First-principles data

non-crystalline InGaZnO4, O atom (neighbours Ga at 1.83 Å (which has 3 O), Zn at 1.96 Å (4 O), In at 2.02 Å (5 O); 3.1 Å from the defect) at an O vacancy (charge +1; the missing O was bonded to 1 In, 1 Ga and 1 Zn; nearest metals Ga at 1.9 Å, Zn at 2.3 Å, In at 2.5 Å, Zn at 3.2 Å and In at 3.4 Å) | HSE06 on r2SCAN geometries (remark: a learned potential made the glass; it may ionize in a larger cell; this form is never the stable one in HSE06) | net s spin on the atom (in its PAW sphere): 0.007 electrons | net p spin on the atom (in its PAW sphere): 0.024 electrons